First-principles data

* SiI₂OH bound to the silicon-terminated (101̄1) face of hexagonal-phase MoSi₂: r2SCAN+rVV10//rev-vdW-DF2 (remark: the same calculation in rev-vdW-DF2 missed its lab check) ΔE_form (ref. H₂O(g), SiH₄(g), HI(g), H₂(g)) -3.77 eV
* amorphous InGaZnO4 of low density (5.24 g/cm³), O atom (bonded to 2 In, 1 Ga and 1 Zn at 1.91 to 2.16 Å), defect-free, quenched sample 6: LAK on r2SCAN geometries (remark: such values missed their lab check; a learned potential made the glass) ¹⁷O QCC (C_Q) -1.99 MHz
* the reaction MoO(OH)Cl2* → MoOCl2* + OH* on Si-terminated Mo3Si(110): harmonic transition-state theory on rev-vdW-DF2 (remark: this method missed its lab check on barriers) log10(k_1/s⁻¹), forward step, T = 200 °C 8.8, log10(k_1/s⁻¹), forward step, T = 300 °C 9.6, log10(k_1/s⁻¹), forward step, T = 400 °C 10.1, log10(k_rev/s⁻¹) at 300 °C, per site at unit coverages 8.4
* SiGe (space group F-43m) doped with 8.7×10²⁰ cm⁻³ N occupying 3.7% of the Ge sublattice, non-SOC calculation, atomically ordered alloy, regular array of charge-neutral dopants, local symmetry 3m, undoped lattice constants from r2SCAN: HSE06 on r2SCAN geometries (remark: not checked against measurements; another form is close in energy, and other methods may prefer it) L-valley energy relative to the conduction band minimum in the undoped host 0.430 eV, change in L-valley energy upon doping, measured from the conduction band edge 0.107 eV
* model native oxide of W: a-WO₃, 4.1 OH nm⁻², reaction Ru(EtCp)2 → Ru(EtCp)* + EtCp* (Ru(EtCp)2 = bis(ethylcyclopentadienyl)ruthenium), 1.46 nm² periodic slab model: HSE06-D3(BJ)//r2SCAN+rVV10 (remark: r2SCAN+rVV10 missed its lab check on barriers; a higher saddle may lie on the way; one patch of a glass that a learned potential made; the saddle covers only part of the step) reaction barrier from the adsorbed state 2.88 eV, energy of the transition state with respect to the separated reactants 1.63 eV
* w-Zn₀.₆₇Mg₀.₃₃O with 2.08% Zr and 2.08% compensating vacancies on the cation sublattice, zero pressure, one Zn₃₀Mg₁₆ZrO₄₈ SQS: DFT-PBEsol (remark: not checked against measurements) electromechanical coupling factor kt² 18.8 %
* gaseous MgCp(NEtMe): PBE0-D3(BJ) Mg-C bond distance, center to ligand 2.312 angstrom, Mg-N bond distance, center to ligand 1.904 angstrom, IAO atomic charge at the Mg center 1.68 e, Bader charge of the central Mg atom 1.69 e
* decomposition of adsorbed CF₃CO to adsorbed CF₃ and adsorbed CO on Rh(111) with 6.0 preadsorbed O atoms per nm², periodic surface cell of 1.01 square nanometres: harmonic transition-state theory on r2SCAN+rVV10//rev-vdW-DF2 (remark: the same calculation in rev-vdW-DF2 missed its lab check on clean surfaces' barriers; the layer rearranges into a higher form than its reference, and a lower one may exist; the slab's lower magnetic state isn't used) log10(k_1/s⁻¹), forward step, T = 200 °C -4.2, log10(k_1/s⁻¹), forward step, T = 300 °C -0.9, log10(k_1/s⁻¹), forward step, T = 400 °C 1.4, log10(k_rev/s⁻¹) at 300 °C, per site at unit coverages -11.0
* *CH₂NH₂ → *CH₂ + *NH₂ on the Al-terminated (110) facet of Al₃Ta: rev-vdW-DF2 carbon-nitrogen distance in the activated complex (bond being broken) 2.39 angstrom, imaginary frequency of the transition state (magnitude, rigid slab) 306 cm^-1, net charge on the adsorbate at the saddle point (Bader partitioning) -1.35 e, zero-point energy contribution to the forward activation barrier -0.17 eV
* amorphous In2O3, mean spectrum of 8 random O atoms, defect-free, quenched sample 1, 1 eV broadening, energy scale calibrated to ZnO's measured peak: LAK with a full core hole on r2SCAN geometries (remark: such values missed their lab check; a learned potential made the glass) O K-edge onset energy (σ = 0.25 Mb) 531.59 eV, center of gravity of the O K-edge absorption from 528 to 548 eV 538.10 eV, photon energy of the 1st of 2 absorption maxima at the oxygen K edge 533.5 eV, hν at the 2nd of 2 O K-edge absorption maxima 537.9 eV
* the aqueous conversion of [Co(C2H3O3)(H2O)4]⁺ (octahedral, quartet, ligand bound by 1 alcohol OH and 1 carboxyl O, protonated at coordinated alcohol O) to [Co(C2H3O3)(H2O)3]⁺ (trigonal bipyramidal, quartet, ligand bound by 1 alcohol OH and 1 carboxyl O, protonated at coordinated alcohol O), balanced by liquid water; ligand, in any protonation state: glycolate: PBE0-D3(BJ)/SMD//B3LYP-D4 with no outer waters (remark: not checked against measurements) standard Gibbs energy change (ΔG°, 25 °C) 12.6 kJ mol⁻¹
* bare TiN(100), ordered monolayer of the phosphonic acid C6H7O3P (R-PO(OH)2 → RPO3H* + ½ H2, R = phenyl), 4.48 molecules per nm², 2 per cell: rev-vdW-DF2 (remark: this kind of calculation missed its lab check; such changes were mostly too negative) work function change upon coating 0.07 eV
* oxidative addition PtCl₂(CO)₂(g) + N₂H₄(g) → Pt(NH₂)₂Cl₂(CO)₂(g): PW6B95-D3(BJ)//ωB97X-D3(BJ) (remark: the same calculation in ωB97M-V missed its lab check on transition metals' reaction enthalpies) Δ_rH(298 K) 81.3 kJ mol⁻¹
* SnO₂ (P42/mnm) with a substitutional antimony concentration of 1.1×10²¹ cm⁻³ (4.17% of the tin positions), periodic neutral impurities, r2SCAN lattice of the undoped host, spin-orbit coupling neglected: LAK on r2SCAN geometries (remark: not checked against measurements) ΔE_VBM (doped minus undoped, host cores aligned) -0.046 eV, spectral weight retained by the valence band edge 99 %, proportion of the VBM wavefunction residing on Sb 0.0 %, E_C(doped) − E_C(undoped) with the host cores aligned -0.181 eV, spectral weight P_Km(k) of the conduction band edge state 98 %, proportion of the CBM wavefunction residing on Sb 5.5 %
* oxidative addition Co(CO)₃(g) + NH₃(g) → CoH(NH₂)(CO)₃(g): transition-state theory with Eckart tunneling on r2SCAN-D4//ωB97X-D3(BJ) (remark: the same calculation in ωB97M-V missed its lab check on rates; may be far slower at low pressure) base-10 logarithm of the limiting high-pressure rate constant k_∞ in cm³ molecule⁻¹ s⁻¹ at 100 °C -21.2, base-10 logarithm of the limiting high-pressure rate constant k_∞ in cm³ molecule⁻¹ s⁻¹ at 200 °C -19.4, base-10 logarithm of the limiting high-pressure rate constant k_∞ in cm³ molecule⁻¹ s⁻¹ at 300 °C -18.2, base-10 logarithm of the limiting high-pressure rate constant k_∞ in cm³ molecule⁻¹ s⁻¹ at 400 °C -17.3
* amorphous TiO₂ film surface with an areal OH density of 4.1/nm², reaction [C2H5O]* + MoO2Cl2 → Cl* + [C2H5O]MoO2Cl at a full inhibitor layer of ethanol (bound by EtOH + OH* → C2H5O* + H2O; 4.1 per nm²), 10 Pa gas pressure, 1.46 nm² cell: transition-state theory on optB88-vdW//r2SCAN+rVV10 (remark: not checked against measurements; in the adsorbed product the ligand only bridges to the surface; one patch of a glass that a learned potential made; with estimated vibrations) activation energy from the local Arrhenius slope for gaseous product desorption at 400 °C 1.03 eV, log10 k_des (k_des in s⁻¹) for the gaseous product at 400 °C 11.3